| Compound | System | Functional | Remark | Lowest unoccupied level of the slab (after the step, with any gaseous product gone, relative to vacuum) [eV] |
|---|---|---|---|---|
| Si(111) surface with each topmost Si atom bonded to one H atom | etch step (*Si)3Si• + CH3F(g) → (*Si)3SiF + CH3(g) (the dangling bond taking F from CH3F), 1.15 nm² cell | HSE06-D3(BJ)//r²SCAN+rVV10 | its k-points omit Γ, so the gap may be too wide | -3.66 |
| Ge(110), with one H on each top Ge atom | etch step (*Ge)(*GeH)2GeH + HF(g) + H2O(g) → (*Ge)(*GeH)2GeF + H2(g) + H2O(g) (HF replacing H, with H2O as the proton's relay), 1.36 nm² cell | r²SCAN+rVV10 | its k-points omit Γ, so the gap may be too wide | -3.05 |